At the ωB97M-V/C-PCM//B3LYP-D4 level, aqueous-phase scission of the silicon–oxygen bond in SiF3-OSiH3 (a molecular model for SiO2) by HF (without additional explicit water molecules, etchant 1 mol L⁻¹, associative route) (remark: this method missed its lab check) shows an effective activation Gibbs energy at 25 °C (maximum rise above the lowest preceding minimum, reactants included) of 105.7 kJ mol⁻¹ and a log10 k (Eyring, per bond, k in s⁻¹, 25 °C, 1 M etchant) of -5.7. At the r2SCAN+rVV10//rev-vdW-DF2 level, CO2 on CO-precovered (9.6 nm⁻²) Si-terminated tetragonal WSi2(112) (cell cross-section 1.24 nm^2) (remark: the same calculation in rev-vdW-DF2 missed its lab check on clean surfaces; the surface itself rearranges; the layer rearranges into a lower form than its reference; an adsorbed state may be short-lived; the layer has a lower arrangement that the search missed; the search may have missed a lower arrangement of the layer; may include a further rebuilding of the surface; the layer is metastable) shows an adsorption energy ΔE_ads (exothermic negative) of 0.64 eV. At the r2SCAN+rVV10 level, the removal of one surface atom as NH3(g) on β-Si3N4(10-10) surface bearing 4.5 NH2 and 4.5 NH per nm², with 1.5 HF per nm² adsorbed (1.32 nm^2 surface supercell) (remark: not checked against measurements; an upper bound) shows a removal energy at the easiest site found, with any ligands taken from the surface of 0.48 eV. According to r2SCAN ΔSCF on r2SCAN+rVV10 geometries, a C atom (in C5H13O2Si; bonded to 2 H, C and Si) of reacted Si(nPr)(OMe)3 (split into C5H13O2Si (on W) and CH3O (on W)) on bare (110)-oriented tungsten surface (surface coverage 0.67 nm⁻²) (remark: not checked against measurements; other products may be lower) has a core-level C 1s binding-energy shift (relative to C bonded to 2 H, C and Si in gaseous Si(nPr)(OMe)3, after adding the adsorbate-free surface's work function) of -0.64 eV, an initial-state part of the C 1s shift (relative to C bonded to 2 H, C and Si in gaseous Si(nPr)(OMe)3, after adding the adsorbate-free surface's work function) of 1.32 eV and a final-state (screening) part of the C 1s shift (relative to C bonded to 2 H, C and Si in gaseous Si(nPr)(OMe)3, after adding the adsorbate-free surface's work function) of -1.96 eV. At the r2SCAN-D4//ωB97X-D3(BJ) level, gas-phase ligand exchange between WOF4 and SiH(CH3)3 to form WH(O)F3 and SiF(CH3)3 (remark: not checked against measurements) shows an activation enthalpy ΔH‡ at 298 K for the singlet pathway from isolated reactants of 55.5 kJ mol⁻¹. At the r2SCAN+rVV10 level, single-layer AlGaSeTe2 with the α-In2Se3 structure, layer sequence Te–Al–Se–Ga–Te from the bottom (reversed form, fourfold metal above, in the cell of the polar form with fourfold metal below) (remark: not checked against measurements; the polar form is unstable) shows a zone-center VBM energy with the top-side vacuum level set to zero of -4.494 eV and an energy of the conduction band bottom at M with the top-side vacuum level set to zero of -3.459 eV. At the DFT-PBEsol level, the band of the antisymmetric deformation of CH3 bonded to Si (6 modes per cell) at the reacting site after the step S-H* + SiMe3(NMe2) → S-SiMe3* + HNMe2 on sphalerite-type ZnS(110) with a 2:1 mix of molecular and dissociated (SH + H) H2S, totaling one molecule per surface Zn (supercell cross-section 1.2 nm²) (remark: not checked against measurements; the product may have lower forms; rough, from few k-points) shows an IR intensity per cell summed over both in-plane directions of 25 km/mol. At the DFT (r2SCAN) level, a Vac_Ga center in cubic GaSb (M_tot = 1 μ_B at q = -2, M_tot = 0 μ_B at q = -3) (remark: depends on the cell's size; such energies were too low in their lab check) shows a vertical optical ionization energy, electron to the conduction band, initial charge state -3 of 0.10 eV, a classical (Franck-Condon) emission energy for radiative hole capture at charge -3 of 0.32 eV and a vertical optical transition energy for hole ionization at q = -2 of 0.40 eV. At the rev-vdW-DF2 level, the band of the antisymmetric Hf-N stretch of N bonded to two C and Hf (mixed with the N-C stretch of CH2 bonded to C and N; rock of CH3 bonded to N; one mode per cell) at the reacting site after the step O-H* + Hf(NEtMe)4 → O-Hf(NEtMe)3* + HNEtMe on Ge(100)-(2×1):H,OH (one of each per dimer, OH at the same end of every dimer in a row) (supercell cross-section 1.3 nm²) (remark: not checked against measurements; the product may have lower forms) shows an infrared band strength per cell for out-of-plane polarisation of 0.2 km/mol. At the rev-vdW-DF2 on r2SCAN+rVV10 geometries level, the reaction Si-O + HCl → Si-Cl + H-O of one molecule with one Si-O bond in glassy SiO_x at x = 1.5 (Si44O66 structural model) (single 1.66 Å Si-O bond singled out for a low TS, attacked Si center bearing 2 O and 2 Si, outgoing O attached to 2 Si with its other bond 145° from the one that breaks) (remark: barely checked against measurements; the glass is a bond-switching model; probably about 0.2 eV too low, to judge by coupled cluster on molecules) shows a reaction barrier measured from the free molecule and the empty glass of 0.21 eV and a ΔE‡ relative to the molecule's lowest minimum beside the bond of 0.57 eV. According to HISS, O vacancy in the vicinity of the a-Al2O3/a-HfO2 interface (a-HfO2 side, 5.5 Å from interface 1, site with 3 Hf nearest neighbors) (remark: one site in one model; not converged with the cell's size; a lower structure may be missing; the same calculation in HSE06 missed its lab check) has an effective correlation energy U_eff at charge state +1 of -0.44 eV. According to PBEsol on rescaled r2SCAN geometries, a free-standing (101) slab, 0.75 nm thick, of Al2Cu (#140) (12 atomic layers thick, terminated on each side by Al 0.34 Å above the next Cu plane before relaxation, ordered top-side F adsorption at 4.3×10¹⁴ atoms/cm², [1-1-1] transport at 300 K) (remark: not checked against measurements) has a conductance per unit width in the ballistic limit of 5.95 G₀/nm, an area-specific ballistic conductance G_bal/A of 0.614 ×10¹⁵ S/m², an area-normalized ballistic conductance relative to bulk of 0.625, a ratio of electrical conductivity to that of the bulk for a common constant relaxation time of 0.316 and a fraction of the adsorbate-free film's ballistic conductance along the same lattice direction of 0.921. According to optB88-vdW//rev-vdW-DF2, the reaction HfHCpN* → HfH(Cp)* + N* on Hf/N-terminated HfN(100) (remark: the same calculation in rev-vdW-DF2 missed its lab check) has an intrinsic activation energy of the surface step, from the adsorbed reactant of 2.76 eV. At the r2SCAN+rVV10 level, the etch step (*Si)2(*SiI)SiI + HF(g) → (*Si)2(*SiI)SiF + HI(g) (HF replacing I) on I-terminated Si(100)-(2×1) (one I per dimer atom) (supercell cross-section 1.18 nm²) (remark: includes the strain of a crowded layer) shows a Δμ_z per cell (TS − initial surface, z pointing out of the surface) of 0.01 e Å, a Hirshfeld charge on the reacting Si atom at the transition state of 0.12 e, a Hirshfeld charge on the reacting I atom at the transition state of -0.05 e, a Hirshfeld charge on the reacting F atom at the transition state of -0.12 e, a Hirshfeld charge on the reacting H atom at the transition state of 0.06 e and a shift in the out-of-plane dipole per cell relative to the pre-step surface (positive toward vacuum, after reaction and loss of any volatile product) of -0.05 e Å. At the HSE06 on r2SCAN geometries level, an In atom (bonded to 6 O and 1 H; to 6 O without the defect; 2.43 Å from the defect) at an O vacancy holding one H (charge -1; as H on metal; the missing O was bonded to 2 In and 1 Ga; nearest metals In at 1.6 Å, Ga at 1.8 Å, In at 2.2 Å, In at 3.5 Å and In at 3.5 Å) in amorphous In-Ga oxide (In:Ga = 2:1) (remark: such values missed their lab check, which had only other elements; a learned potential made the glass; it may ionize in a larger cell; metals trap two of the electrons, and in HSE06 such forms are almost never as stable as charge +1; the sign means little, as η is near 1) shows a ¹¹⁵In C_Q of -256 MHz. At the DFT (r2SCAN) level, AlSb (space group F-43m) doped with C to 1.1×10²¹ cm⁻³ (6.25% substitution of Al) (neutral impurity under periodic boundary conditions, site-symmetry group -43m, cell constrained to the undoped r2SCAN+rVV10 lattice) (remark: not checked against measurements) shows a mean nearest-neighbour distance of carbon of 2.354 angstrom, a deviation of the carbon position from the ideal site of 0.00 angstrom, a total magnetic moment per dopant of 0.74 μ_B and an average first-shell distance around the replaced atom in the undoped lattice of 2.667 angstrom.